Simulation summary

## TiTaAlC (space group P-6m2)
r2SCAN results
remark: doubtful: it includes the strain energy of another functional's geometry
total energy minus that of the P-3m1 configuration in which 0% of pairs are unlike: -33.57 meV/atom